DFT results

According to r2SCAN+D3(BJ), ZrGeSSe₃ (P1) (remark: doubtful: it includes the strain energy of another functional's geometry) has a formation energy referenced to the P-1 phases of Zr₂SSe₃ and Ge₂SSe₃ of 60.19 meV per atom.